formula & space group & functional & result \\
\hline
Sr3SiO5 & P4/ncc, no. 130 & r²SCAN & average linear TEC at T = 1000 K 11.3 ppm/K \\
HfS2 & R-3m, no. 166 & r2SCAN+rVV10 & average linear TEC at T = 1000 K 10.3 ppm/K; average linear TEC at T = 1300 K 10.4 ppm/K \\
PtIn6Ge2O9 & Fm-3m, no. 225 & r²SCAN & average linear TEC at T = 1000 K 10.9 ppm/K; average linear TEC at T = 1300 K 11.0 ppm/K \\
AgGaSeS & I212121, no. 24 & r²SCAN & average linear TEC at T = 200 K 5.4 ppm/K; average linear TEC at T = 300 K 6.3 ppm/K; average linear TEC at T = 400 K 6.7 ppm/K; average linear TEC at T = 500 K 6.9 ppm/K; average linear TEC at T = 700 K 7.0 ppm/K \\